Calculated properties

PBEsol gives tetragonal Nb$_4$Pt$_5$ in I4/mmm a D(E) averaged from about 0.4 eV below to about 0.4 eV above E$_F$ of 0.927 states/eV per atom.

HSE06 gives the hexagonal Ca$_3$RhGa$_3$Ge$_2$(10-10) surface in P-62m (film thickness 5.9 Å) a calculated electronic band gap of 0.00 eV.

SCAN+rVV10 predicts that the tetragonal CdZn$_2$SSe$_2$(1 0 0) surface in I-4m2 (film thickness 10.0 Å) has a valence band maximum below the vacuum level of 5.89 eV.

LDA predicts that the tetragonal BaMgPtGe$_2$(1 0 0) surface in I-4m2 (film thickness 4.4 Å) (remark: doubtful: it includes the strain energy of another functional's geometry) has a surface energy per unit area of 0.84 J m⁻².

rVV10 gives a neutral selenium-site vacancy (site 1 of 5) in trigonal ZrPt$_3$Se$_5$Te$_3$ in P3m1 (36-atom host supercell, chemical potentials taken from the elemental phases) a formation energy of 1.70 eV.

PBEsol predicts that neutral interstitial oxygen in monoclinic magnesium chromate(VI) in C2/m (24-atom host supercell, chemical potentials taken from the elemental phases) has a formation energy of 1.38 eV.

r²SCAN+rVV10 gives substitutional hydrogen on the oxygen site (1-fold site) in tetragonal lead(II) titanate (substitution level 1/18) (remark: doubtful) a calculated width of the largest electronic gap close to E$_F$ of 2.316 eV.

HSE06 predicts that the (110) surface of CoPd2Al3 in P4/mmm (8.2 Å film) (remark: doubtful: it includes the strain energy of another functional's geometry) has a surface energy per unit area of 1.46 J m⁻².

SOGGA gives substitutional selenium on the phosphorus site (site 3 of 10) in triclinic BaSi$_7$P$_{10}$ in P1 (substitution level 1/20) (remark: doubtful: it includes the strain energy of another functional's geometry) a ΔE$_{sub}$ of 0.29 eV.

PET-OMat-S (machine-learned potential) predicts that cubic TiMnFePt in F-43m has a volume per atom of 14.0 Å³ per atom.

HSE06 gives substitutional molybdenum on the tin site in chalcopyrite cadmium tin diphosphide in I-42d (substitution level 1/8) a ΔE$_{sub}$ of 1.15 eV.

HSE06 gives the (11-20) surface of RuTlTeO6 in P312 (5.3 Å film) (remark: doubtful) an electron affinity of 6.29 eV.

vdW-DF-cx predicts that the monoclinic CaMnF$_6$(0 1 0) surface in C2/m (film thickness 8.6 Å) has a valence band maximum below the vacuum level of 6.45 eV.

PBEsol+SOC predicts that the orthorhombic UPt(0 0 1) surface in Cmcm (film thickness 7.9 Å) has a magnetization M of 0.58 μ_B/atom.

r2SCAN predicts that Zr2TiAl3 in P63/mmc has a cell parameter a of 5.414 Å and a c-axis length of 8.700 Å.

r2SCAN gives the (010) surface of Y8ZnAl2 in C2/m (7.6 Å film) an average distance from each atom to its closest neighbor of 3.039 Å, a film thickness t from the outermost nuclear positions of 5.460 Å and a shortest interatomic distance of 2.892 Å.

PBEsol+SOC predicts that substitutional nitrogen on the oxygen site (site 4 of 6) in trigonal magnesium monoxide in P3m1 (substitution level 1/24) has a total spin magnetic moment of the cell of 1.001 μB, a largest on-site spin moment of 0.511 μB and a maximum magnitude of the site-projected orbital moment of 0.000 μB.

r2SCAN predicts that monoclinic Zr$_2$NiGeSi in C2/m has a compression modulus of 157 GPa.

PET-OMAD-S (machine-learned potential) predicts that substitutional zinc on the gallium site (site 3 of 6) in monoclinic Ga$_6$PAs$_5$ in Pm (substitution level 1/12) has a ΔE$_{sub}$ of 0.52 eV.

r2SCAN predicts that tetragonal BaMg$_4$Ge$_2$Si in P4/mmm has a D(E) averaged from about 0.4 eV below to about 0.4 eV above E$_F$ of 0.145 states/eV per atom.

r2SCAN gives substitutional carbon on the phosphorus site in hexagonal PdWP$_2$ in P6$_3$/mmc (substitution level 1/16) a cell parameter a of 3.389 Å, a c-axis length of 11.94 Å, an average nearest-neighbor distance at the 6-coordinate dopant site of 2.359 Å and a relative change in volume per atom of -1.793 %.

PBEsol predicts that the (10-11) surface of Fe3AlGe in R-3m (4.2 Å film) has a D(E) averaged from about 0.2 eV below to about 0.2 eV above E$_F$ of 1.020 states/eV per atom, a degree of spin polarisation around E$_F$ of -40.93 % and a largest on-site spin moment of 2.067 μB.

AM05 gives monoclinic ordered Ga$_{0.75}$Al$_{0.25}$As$_{0.5}$Sb$_{0.5}$ in Pm a calculated gap between the highest occupied and lowest unoccupied levels of 0.000 eV.

PBEsol predicts that substitutional aluminum on the boron site (6-fold site) in oP10-iron tetraboride (substitution level 1/32) has a D(E) averaged from about 0.4 eV below to about 0.4 eV above E$_F$ of 0.352 states/eV per atom.